Calculated properties

Compound, Space group, Functional, Total magnetic moment per atom [μB per atom]
Ni3In2S2 shandite, -, r²SCAN, 0.00
orthorhombic KNbTeO6, No. 62, r²SCAN, 0.00